Calculations on Sc3Co2Zn (P4/mmm) with MACE-MPA-0 (machine-learned potential) yield a lowest optical phonon at the zone centre (negative if imaginary) of 85.47 cm⁻¹. Calculations on HfTiFeIr (F-43m) with DFT-PBEsol yield a lowest optical phonon at the zone centre (negative if imaginary) of 165.0 cm⁻¹. Calculations on Hf2Ni4ZnIn intermetallic (P-3m1, No. 164) with DFT-PBEsol yield a lowest optical phonon at the zone centre (negative if imaginary) of 93.51 cm⁻¹. Calculations on Mn2ZnO6 (P-31m) with DFT-r2SCAN yield a lowest optical phonon at the zone centre (negative if imaginary) of 147.7 cm⁻¹. With PET-MAD-S 1.6 (machine-learned potential), we obtain for ScPd2Sn intermetallic (P6_3/mmc, No. 194) a lowest optical phonon at the zone centre (negative if imaginary) of 47.61 cm⁻¹. With SevenNet-l3i5 (machine-learned potential), we obtain for the indium nickel antimonide InNiSb (F-43m, No. 216) a lowest optical phonon at the zone centre (negative if imaginary) of 95.41 cm⁻¹. Calculations on the strontium osmium oxide SrOsO3 (C2/m, No. 12) with DFT-PBEsol yield a lowest optical phonon at the zone centre (negative if imaginary) of 101.8 cm⁻¹. With MACE-MPA-0 (machine-learned potential), we obtain for BaPdNiGa intermetallic (R3m, No. 160) a lowest optical phonon at the zone centre (negative if imaginary) of 40.43 cm⁻¹. With SevenNet-l3i5+D3(BJ) (machine-learned potential), we obtain for Bi2Sb2STe5 (Cm, No. 8) a lowest optical phonon at the zone centre (negative if imaginary) of 33.78 cm⁻¹. With PET-OMAD-S (machine-learned potential), we obtain for La2Rh2Zn intermetallic (C2/c, No. 15) a lowest optical phonon at the zone centre (negative if imaginary) of 43.51 cm⁻¹. Calculations on Sc2GaSn3 (I41/amd) with DFT-PBEsol yield a lowest optical phonon at the zone centre (negative if imaginary) of 44.13 cm⁻¹. Calculations on Co3Ni intermetallic (I4/mmm, No. 139) with DFT-PBEsol yield a lowest optical phonon at the zone centre (negative if imaginary) of 209.9 cm⁻¹. Calculations on the thallium zinc fluoride Tl2ZnF4 (I4/mmm, No. 139) with PET-MAD-S 1.6 (machine-learned potential) yield a lowest optical phonon at the zone centre (negative if imaginary) of 36.43 cm⁻¹. With PET-MAD-S 1.6 (machine-learned potential), we obtain for ZrHfSbAs (P-3m1, No. 164) a lowest optical phonon at the zone centre (negative if imaginary) of 81.33 cm⁻¹. With MACE-MPA-0 (machine-learned potential), we obtain for Y2NBi (P4/nmm, No. 129) a lowest optical phonon at the zone centre (negative if imaginary) of 51.00 cm⁻¹. With MACE-MPA-0 (machine-learned potential), we obtain for the strontium calcium niobium oxide SrCaNb2O6 (I-42m, No. 121) a lowest optical phonon at the zone centre (negative if imaginary) of -107.7 cm⁻¹. With PET-OMat-S (machine-learned potential), we obtain for V2MoMn intermetallic (Fm-3m, No. 225) a lowest optical phonon at the zone centre (negative if imaginary) of 242.2 cm⁻¹. Calculations on Sc3Au2Cu intermetallic (P4/mmm, No. 123) with DFT-PBEsol yield a lowest optical phonon at the zone centre (negative if imaginary) of 57.74 cm⁻¹. Calculations on GaIn2P2As (Cm, No. 8) with PET-OMAD-S+D3(BJ) (machine-learned potential) yield a lowest optical phonon at the zone centre (negative if imaginary) of 54.28 cm⁻¹. With PET-OMat-S (machine-learned potential), we obtain for HfCo6Ga5 intermetallic (Cmmm, No. 65) a lowest optical phonon at the zone centre (negative if imaginary) of 104.1 cm⁻¹. Calculations on Sr4Cu2Al3 (C2/m) with DFT-PBEsol yield a lowest optical phonon at the zone centre (negative if imaginary) of 58.44 cm⁻¹. With MACE-MPA-0 (machine-learned potential), we obtain for the scandium titanium boride Sc2TiB6 (P6/mmm, No. 191) a lowest optical phonon at the zone centre (negative if imaginary) of 226.6 cm⁻¹. With DFT-r2SCAN, we obtain for the yttrium iron germanide YFeGe2 (R-3m, No. 166) (remark: not the ground state; doubtful) a lowest optical phonon at the zone centre (negative if imaginary) of 151.1 cm⁻¹. Calculations on Zr4ZnIn intermetallic (C2/m, No. 12) with MACE-MPA-0 (machine-learned potential) yield a lowest optical phonon at the zone centre (negative if imaginary) of 80.44 cm⁻¹. With DFT-PBEsol, we obtain for Al2In3P4As (Imm2, No. 44) a lowest optical phonon at the zone centre (negative if imaginary) of 51.48 cm⁻¹. Calculations on ScCoPtGa intermetallic (F-43m, No. 216) with PET-OMat-S (machine-learned potential) yield a lowest optical phonon at the zone centre (negative if imaginary) of 130.9 cm⁻¹. Calculations on the scandium titanium niobium germanide Sc2TiNbGe2 (P-4m2, No. 115) with DFT-PBEsol yield a lowest optical phonon at the zone centre (negative if imaginary) of 123.1 cm⁻¹. With DFT-PBEsol, we obtain for the strontium indium arsenide Sr3In2As4 (C2/m, No. 12) a lowest optical phonon at the zone centre (negative if imaginary) of 54.80 cm⁻¹. With DFT-PBEsol, we obtain for the iron aluminum silicide Fe2AlSi (P4/mmm, No. 123) a lowest optical phonon at the zone centre (negative if imaginary) of 217.3 cm⁻¹. With EAM (force field), we obtain for MoCoNi intermetallic (P3m1, No. 156) a lowest optical phonon at the zone centre (negative if imaginary) of 71.90 cm⁻¹. Calculations on platinum digermanide (Fm-3m, No. 225) with DFT-PBEsol yield a lowest optical phonon at the zone centre (negative if imaginary) of 164.6 cm⁻¹. With DFT-PBEsol, we obtain for ordered In0.4Al0.6P (C2, No. 5) a lowest optical phonon at the zone centre (negative if imaginary) of 85.32 cm⁻¹.